We ran PBE+D3(BJ) on a 2D slab of MoSSe [P63mc, No. 186] (4 layers) (remark: doubtful) and found that its work function Φ is 5.78 eV.

We ran PBE on the (11-20) ZnSiAsSb surface [R3m, No. 160] (6.1 Å film) and found that its work function Φ is 4.82 eV.

We ran LDA on the (1 0 0) MoTi surface [Cmmm, No. 65] (14.3 Å film) and found that its work function Φ is 3.29 eV.

When the (1 1 0) CoVSi surface [F-43m, No. 216] (9.6 Å film) is calculated with PBE, the work function Φ is 4.43 eV.

When the (0 1 0) orthorhombic Cu2GeSe3 surface [Imm2, No. 44] (11.9 Å film) is calculated with r²SCAN+rVV10, the work function Φ is 4.91 eV.

We ran PBEsol on the (1 0 1) Ru2LaP2 surface [I4/mmm, No. 139] (11.3 Å film) and found that its work function Φ is 4.69 eV.

We ran LDA on the (1 1 0) Ti2HfN2O surface [I4mm, No. 107] (4.3 Å film) and found that its work function Φ is 3.08 eV.

We ran PBEsol on the (110) surface of PtCoGeSi [P4mm] (4.6 Å film) and found that its work function Φ is 5.05 eV.

We ran PBEsol on a neutral molybdenum monovacancy (V_Mo) in a sheet of MoTe2 (36-atom cell) and found that its work function Φ is 4.58 eV.

When the (10-10) stage-1 LiC6 surface (14.9 Å film) is calculated with PBE, the work function Φ is 5.47 eV.

When the (11-20) NiCoFe surface [P3m1, No. 156] (4.9 Å film) is calculated with PBEsol, the work function Φ is 4.42 eV.

When the (0 1 0) MnNb surface [Cmmm, No. 65] (11.1 Å film) is calculated with LDA (remark: doubtful), the work function Φ is 4.28 eV.

We ran HSE06 on a 2D slab of ScSbSe2Te [R3m, No. 160] (2 layers) (remark: doubtful: the step to a band edge, which was taken from another method's bands, may not hold here) and found that its work function Φ is 6.33 eV.

Experimentally, NiSi2 (Fm-3m) has a work function of 5.03 eV. When the (1 1 1) NiSi2 surface [Fm-3m, No. 225] (6.2 Å film) is calculated with LDA, the work function Φ is 4.72 eV.

We ran r2SCAN on the (0 0 1) RhRu2 surface [Cmcm, No. 63] (4.3 Å film) and found that its work function Φ is 5.11 eV.

When the (1 0 0) ZrHfSi2 surface [Pmn21, No. 31] (3.8 Å film) is calculated with PBE, the work function Φ is 3.90 eV.

As measured, CoSi2 (Fm-3m) has a work function of 4.4 eV. When the (1 1 1) fluorite-type CoSi2 surface (9.2 Å film) is calculated with LDA, the work function Φ is 5.38 eV.

We ran r2SCAN on the (0 1 0) GeC5Si2 surface [Cm, No. 8] (7.5 Å film) and found that its work function Φ is 5.05 eV.

We ran PBE on the (0 0 1) FeSi-type RuSi surface [P213, No. 198] (9.3 Å film) and found that its work function Φ is 4.60 eV.

When a sheet of CuSnO2 [P4mm] (1 layer) is calculated with LDA (remark: doubtful), the work function Φ is 5.06 eV.

We ran PBE on the (1 0 1) Mn2BaSb2 surface [I4/mmm, No. 139] (8.4 Å film) (remark: not the ground state; doubtful) and found that its work function Φ is 3.17 eV.

We ran PBE on the (11-20) MoTiN2 surface [P-6m2, No. 187] (8.5 Å film) and found that its work function Φ is 3.64 eV.

When a 2D slab of SnTaTe4 [P2/m, No. 10] (1 layer) is calculated with PBE+D3(BJ), the work function Φ is 4.90 eV.

When the (010) surface of HfMoAs4 [Cm] (10.1 Å film) is calculated with PBE, the work function Φ is 4.42 eV.

When the (100) surface of In2Al5 [C2/m] (8.9 Å film) is calculated with RPBE, the work function Φ is 3.81 eV.

When phosphorus incorporated on the tellurium sublattice (P_Te) in a sheet of PtTiSe3Te (1 in 6) is calculated with PBEsol (remark: doubtful), the work function Φ is 4.65 eV.

We ran vdW-DF2 on the (10-11) Al4Ag surface [R-3m, No. 166] (10.0 Å film) and found that its work function Φ is 4.08 eV.

We ran PBE on a film with its surfaces parallel to the (001) planes of Pd (about 14 Å thick, with Cu for the outermost Pd) and found that its work function Φ is 4.50 eV.

When the (11-20) Re3N surface [P-6m2, No. 187] (5.6 Å film) is calculated with LDA, the work function Φ is 4.92 eV.

When the (0 0 1) arsenopyrite FeAsS surface (5.3 Å film) is calculated with PBEsol (remark: doubtful), the work function Φ is 4.96 eV.

We ran LDA on the (11-20) surface of CoRu [R-3m] (6.4 Å film) and found that its work function Φ is 4.58 eV.

We ran r2SCAN on the (110) surface of Nb4CrN5 [I4/mmm] (8.6 Å film) (remark: not the ground state) and found that its work function Φ is 3.02 eV.